crystal & symmetry & system & theory & remark & result \\
\hline
HfV$_2$Ag$_2$ & Cmcm, orthorhombic & - & MACE-MPA-0 (machine-learned potential) & - & bulk elastic modulus 95 GPa \\
HfZr$_2$TiN$_4$ (010) surface & C2/m, monoclinic & 6.3 Å thick & r²SCAN & - & E$_{vac}$ − E$_F$ 3.10 eV \\
SrCa2Zn2Ga2 & R-3m & (11-20) surface, 11.2 Å film & GGA-PBEsol & - & computed E$_g$ 0.00 eV \\
Sr$_2$Sc$_2$Ag$_2$Te$_3$Se$_3$ & Amm2, orthorhombic & - & r²SCAN & - & electron band mass 0.73 m₀ \\
CaCo$_2$P$_2$ (100) surface & P4/nmm, tetragonal & 15.4 Å thick & GGA-PBEsol & - & N(E) within ~0.2 eV of E$_F$ 0.621 states/eV per atom \\
IrCoGa$_2$ (110) surface & P4/mmm, tetragonal & 8.3 Å thick & GGA-PBEsol & - & computed E$_g$ 0.00 eV \\
2H-CuAlO$_2$ & - & substitutional Sb impurity at the Cu site, 1/8 substitution & DD-PBE0 & doubtful & computed largest energy gap near the Fermi level 1.034 eV; net spin magnetisation per cell 0.500 μ_B; largest on-site spin moment 0.155 μ_B \\
Cu$_3$Nb$_2$O$_8$ & P$\bar{1}$, triclinic & substitutional As impurity at the Nb site, 1/4 substitution & HSE & not the ground state & net spin magnetisation per cell 6 μ_B; largest on-site spin moment 0.760 μ_B \\
VTeI & P2$_1$/m, monoclinic & two-dimensional structure, layer count 1 & r2SCAN+D3(BJ) & - & ionization energy 5.44 eV \\
Zr$_3$Ru$_2$Si$_4$ & C2/m, monoclinic & neutral H at an interstitial site, 27-atom simulation cell & r²SCAN & - & max. displacement of host atoms 0.114 angstrom \\
Sr$_4$HfCoO$_8$ & Cmmm, orthorhombic & neutral O self-interstitial, 28-atom simulation cell & HSE & - & computed largest energy gap near the Fermi level 2.259 eV; computed HOMO-LUMO gap 2.259 eV; net spin magnetisation per cell 2 μ_B; largest on-site spin moment 1.037 μ_B \\
Mn$_6$Fe$_2$Co & Immm, orthorhombic & - & GGA-PBEsol & - & ρ$_{calc}$ 8.665 g/cc; average nearest-neighbor distance ⟨d$_{NN}$⟩ 2.386 angstrom; lattice parameter a 2.757 angstrom; unit cell dimension b 8.293 angstrom; c-axis length 8.387 angstrom; mean Fe–neighbor distance (8 nearest neighbors) 2.414 angstrom \\
ScCoP & Pnma, orthorhombic & - & MACE-MPA-0 (machine-learned potential) & - & E$_f$ -1.18 eV/atom \\
Sc$_2$Te & I4/mmm, tetragonal & - & SOGGA & - & N(E) within ~0.4 eV of E$_F$ 0.940 states/eV per atom \\
SrTeO4 & P2/c & (010) surface, 18.1 Å film & r2SCAN+rVV10 & - & electron affinity (EA) 3.31 eV \\
TaSn & - & (001)-cut slab, thickness ~11 Å, Ga replacing the outermost Sn atoms & TM & - & N(E) within ~0.2 eV of E$_F$ 0.585 states/eV per atom \\
Rh$_4$CuNiAl$_6$ & C2/m, monoclinic & - & HSE & - & computed E$_g$ 0.00 eV \\
TaMoS$_4$ & Pmma, orthorhombic & two-dimensional structure, 3L & r²SCAN & - & E$_{vac}$ − E$_F$ 6.14 eV \\
Ta$_2$MnFe & Fm$\bar{3}$m, cubic & - & LDA (VWN) & - & total magnetic moment per atom 0.19 μB/atom \\
V$_2$W$_2$CN$_3$ & Fmm2, orthorhombic & - & AM05 & - & N(E) within ~0.4 eV of E$_F$ 0.307 states/eV per atom \\
CaGe$_2$P$_2$ & R$\bar{3}$m, rhombohedral & two-dimensional structure, 2L & HSE & - & N(E) within ~0.2 eV of E$_F$ 0.056 states/eV per atom \\
Nb3Co & Pm-3n & - & r²SCAN & - & N(E) within ~0.4 eV of E$_F$ 0.934 states/eV per atom \\
AgCl6Fr2In & Fm-3m & - & HSE & - & computed largest energy gap near the Fermi level 2.613 eV; computed HOMO-LUMO gap 2.613 eV \\
YScGa$_2$N$_4$ & P2/m, monoclinic & neutral N vacancy (next to 3 Ga, 1 Sc and 2 Y), 32-atom cell, μ$_i$ = μ$_i$(pure element) & HSE & doubtful: it includes the strain energy of another functional's geometry & energy of formation 2.81 eV \\